Computed values

Q: What does HSE06 hybrid DFT give for a regular As-As bond near the Al2O3/As-terminated GaAs(001) interface (1.0 Å beneath the top (001) surface of GaAs, As-terminated, in contact with Al2O3, interface 1) (remark: one site in one model; one charge is only metastable; this method missed its lab check)?
A: The 0/-1 CTL relative to the GaAs VBM is 1.53 eV.

Task: estimate the HISS result for a near-interface interstitial H atom in the HfO2-on-GaAs(110) stack (1.7 Å into the amorphous HfO2 from interface 2, the lower (110) face of GaAs against HfO2, bonded to 1 O at charge +1, bonded to 1 Ga + 1 Hf at charge -1) (remark: one site in one model; a metastable level in HSE06; the H stays a proton, with its electrons on the stack's own atoms; its depth differs with its charge; the same calculation in HSE06 missed its lab check).
Answer: 0/-1 CTL relative to the GaAs VBM 0.42 eV